First-principles data

## tetragonal calcium palladium gallium germanide (CaPdGa2Ge) in I4mm
PBEsol results
density of states within about 0.2 eV of the Fermi energy: 0.323 states/eV per atom

## (100)-oriented tetragonal La-Pt-Zn compound LaPt2Zn2 surface in I4/mmm, 4.0 Å thick
r²SCAN+SOC results
remark: doubtful
density of states within about 0.2 eV of the Fermi energy: 0.394 states/eV per atom

## tetragonal UBi2 (uranium dibismuthide) in P4/nmm, (100) slab, 4.4 Å thick
r2SCAN results
remark: not the ground state; doubtful: the cell isn't fully relaxed
density of states within about 0.2 eV of the Fermi energy: 0.703 states/eV per atom
DOS spin polarization near E_F: 12.84 %
largest local magnetic moment (spin contribution): 2.446 Bohr magnetons

## CdSn3Se4 in P4/mmm
r²SCAN+SOC results
density of states within about 0.2 eV of the Fermi energy: 0.077 states/eV per atom

## tetragonal Mg-Sc-Ni compound MgSc2Ni in P4/mmm
r2SCAN results
density of states within about 0.2 eV of the Fermi energy: 0.699 states/eV per atom
mean carrier speed at the Fermi energy: 3.776 10⁵ m/s

## tetragonal Ca-Pd-Au-Ga compound CaPdAuGa2 in P4/nmm
PBEsol results
density of states within about 0.2 eV of the Fermi energy: 0.454 states/eV per atom

## Eu2PBr in R-3m
PBEsol+SOC results
density of states within about 0.2 eV of the Fermi energy: 2.245 states/eV per atom
largest local magnetic moment (spin contribution): 6.520 Bohr magnetons
maximum magnitude of the site-projected orbital moment: 0.355 Bohr magnetons

## tetragonal W-Pd-Cu compound WPd5Cu4 in P4/mmm
HISS results
density of states within about 0.2 eV of the Fermi energy: 0.333 states/eV per atom